Bi2SSe2, sheet, two layers, turned 180°, Se over Bi
functional: PBEsol+D3(BJ)
EA: 4.92 eV

zirconium disulfide, 2D sheet, bilayer, parallel stacking, S above subsurface S
functional: PBE+D3(BJ)
EA: 5.37 eV